Calculated properties

Crystal; Space group; Functional; Remark; Result
TaRh4In3; No. 123; r2SCAN; metallic, and in good metals electrons carry most of the heat; "ratio of bulk modulus to shear modulus 2.66; longitudinal sound velocity vL 4.64 km s⁻¹; transverse sound velocity 2.32 km s⁻¹; Debye velocity 2.60 km s⁻¹; ΘD 305 K; minimum phonon thermal conductivity 0.80 W m-1 K-1"
RuV3S6; No. 182; r2SCAN; metallic, and in good metals electrons carry most of the heat; "ratio of bulk modulus to shear modulus 1.04; longitudinal sound velocity vL 6.26 km s⁻¹; transverse sound velocity 4.06 km s⁻¹; Debye velocity 4.46 km s⁻¹; ΘD 528 K; minimum phonon thermal conductivity 1.3 W m-1 K-1"
SmRu2; No. 194; r2SCAN; -; "Sm 5d partial density of states at the Fermi level per eV per Sm atom 0.35; Ru 4d partial density of states at the Fermi level per eV per Ru atom 1.17"
Li4ZrRuO6; C2; r2SCAN; -; "electron effective mass along [010] 2.9 m_0; conduction-band effective mass along a 4.2 m_0"
bonshtedtite (Na3Fe(CO3)(PO4)); -; r2SCAN+U; -; "second-order elastic constant C44 2.2 GPa; second-order elastic constant C55 36.8 GPa; second-order elastic constant C66 19.1 GPa; second-order elastic constant C15 -7.3 GPa; second-order elastic constant C25 -4.8 GPa; second-order elastic constant C35 0.9 GPa"
NbZnAl2; No. 123; r2SCAN; -; density of states at the Fermi level 0.37 per eV per atom
TiTaCu; No. 129; r2SCAN; -; bulk modulus B0 158 GPa
Sr3AcSb2N; No. 71; r2SCAN+rVV10; -; "nearest-neighbour bond length d(Ac–N) 2.55 angstrom; nearest-neighbour bond length d(Sr–N) 2.55 angstrom; nearest-neighbour bond length d(Sr–Sb) 3.34 angstrom"
Na3MoCl6; No. 163; r2SCAN+U+rVV10; -; "ratio of bulk modulus to shear modulus 2.59; longitudinal sound velocity vL 3.74 km s⁻¹; transverse sound velocity 1.89 km s⁻¹; Debye velocity 2.12 km s⁻¹; ΘD 218 K; minimum phonon thermal conductivity 0.50 W m-1 K-1"
YbPtIn2; No. 63; r2SCAN; -; "wavelength of the dip in reflectivity 570 nm; minimum reflectance of the dip 49 %"
Y3ZnSn3; No. 12; r2SCAN; -; net spin moment μS from a spin-orbit calculation 0.47 μB per formula unit
Pt2Cu3Au; No. 123; r2SCAN; -; "Pt 5d partial density of states at the Fermi level per eV per Pt atom 0.50; Cu 3d partial density of states at the Fermi level per eV per Cu atom 0.21; Au 5d partial density of states at the Fermi level per eV per Au atom 0.051"